Calculated properties

## La2PdCuGe4 (space group Amm2)
r²SCAN results
ρ$_{a}$(300 K): 46 μΩ-cm
resistivity ρ$_{b}$ at room temperature: 41 μΩ-cm
resistivity ρ$_{c}$ at room temperature: 81 μΩ-cm

## alpha-Ti$_{3}$AlC$_{2}$
r²SCAN results
ρ$_{a}$(300 K): 12 μΩ-cm
resistivity ρ$_{c}$ at room temperature: 63 μΩ-cm
lab value: resistivity 38.7 μΩ cm (312 MAX phase, 300 K), resistivity 99 μΩ cm (ceramic, along c)